Task: estimate the DFT-r2SCAN result for Cu5In2S7 [C2, monoclinic].
Answer: bulk modulus 81 GPa

Task: estimate the DFT-r2SCAN result for Ag2TaV2S6 [P-1, triclinic].
Answer: bulk modulus 57 GPa